{"compound": "reaction Hf(NH3)CpCl2* → HfCpCl2* + NH3* on Hf/N-terminated HfN(100)", "method": "rev-vdW-DF2", "remark": "this method puts whole depositions too far uphill", "reaction energy relative to isolated adsorbed species, without coadsorbate interactions [eV]": -0.64}
{"compound": "added Ni atom in a-Hf2Si2O5N2", "system": "charge +2, mean over cells' lowest sites", "method": "r²SCAN", "remark": "a learned potential made the glass", "Ni Bader charge [e]": 1.23, "total magnetisation [μB]": 2}
{"compound": "single Pd atom adsorbed on the pristine β-Mo2N(001) surface", "method": "transition-state theory on r2SCAN+rVV10 with rev-vdW-DF2's prefactor", "remark": "this method missed its lab check on barriers; the slab's magnetism may be an artefact", "Γ_hop per path in the second easiest direction at 25 °C [s⁻¹]": 1.1e-10, "Γ_hop per path in the second easiest direction at 100 °C [s⁻¹]": 3.4e-06, "Γ_hop per path in the second easiest direction at 250 °C [s⁻¹]": 0.46, "Γ_hop per path in the second easiest direction at 400 °C [s⁻¹]": 320}
{"compound": "metathesis reaction AlH(CH3)2 + TiCl4 → AlH(CH3)Cl + Ti(CH3)Cl3 in the gas phase", "method": "r2SCAN-D4//ωB97X-D3(BJ)", "remark": "not checked against measurements", "enthalpy of reaction at 298 K [kJ mol⁻¹]": -6.2}
{"compound": "amorphous GaZnO_x (Ga/Zn = 2/1)", "system": "Ga atom (neighbours O at 1.80, 1.80 and 1.92 Å; nearest metal Ga at 2.80 Å; 1.65 Å from the defect) with the most spin in its sphere at an O vacancy with one H 3.6 Å away (charge 0; as H on metal; the missing O was bonded to 2 Ga and 1 Zn; the metals nearest to the vacant site are Ga at 1.6 Å, Ga at 1.8 Å, Zn at 2.1 Å, Ga at 3.2 Å and Ga at 3.3 Å)", "method": "LAK on r2SCAN geometries", "remark": "a learned potential made the glass; this form is never the stable one in HSE06", "s-projected atomic spin population (PAW sphere) [electrons]": 0.056, "p spin population ρ_p inside the atom's PAW sphere [electrons]": 0.093, "n_d↑ − n_d↓ in the atom's PAW sphere [electrons]": 0.014}
{"compound": "Ga2O3 in the amorphous phase", "system": "O atom (bonded to 3 Ga at 1.82 to 2.18 Å), defect-free, quenched sample 7", "method": "r2SCAN with semicore states", "remark": "such values missed their lab check; a learned potential made the glass; the sign means little, as η is near 1", "¹⁷O quadrupole coupling constant (C_Q) [MHz]": 5.16}
{"compound": "interstitial B at the coincidence interface of Si-terminated CoSi2(111) with N-terminated wurtzite AlN(000-1)", "system": "one solute atom per 1.10 nm², matched at 9:13 surface cells, rotated by 13.9°, AlN strained by 0.7% and 0.7%", "method": "r²SCAN", "remark": "this method missed its lab check; an idealized interface, with no sites tried inside the AlN; it's nearly two separate defects in one place; may depend strongly on the coverage; on the faces it's nearly two separate defects; the conductor would break within itself first", "Rice-Wang ΔW_sep per solute, solute retained on the cleaved CoSi2 surface (< 0 embrittling) [eV]": 0.01, "change in ideal work of separation per unit area on solute segregation, solute remaining on the CoSi2 surface [J/m²]": 0.00}
{"compound": "CH3OH(ads) → CH3O(ads) + H(ads) on Rh(211) at a CH2CHCH2 precoverage of 2.8 nm⁻²", "system": "1.07 nm² cell", "method": "rev-vdW-DF2", "remark": "not checked against measurements", "reaction energy relative to isolated adsorbed species, without coadsorbate interactions [eV]": -0.26}